Simulation summary

Crystal  Space group  Method  Result
SnU2Rb2Te6  C2/m, monoclinic  r2SCAN+rVV10  field gradient Vzz (Rb) -2.84 ×10²¹ V/m²; field gradient's asymmetry (Rb) 0.30; quadrupole coupling size (Rb) 9.17 MHz; highest NQR line (Rb) 4.65 MHz; field gradient Vzz (Sn) -3.21 ×10²¹ V/m²; field gradient's asymmetry (Sn) 0.14
Sn3Au5La2  C2/c, monoclinic  r2SCAN meta-GGA  field gradient Vzz (La) 3.13 ×10²¹ V/m²; field gradient's asymmetry (La) 0.55; quadrupole coupling size (La) 15.6 MHz; highest NQR line (La) 3.23 MHz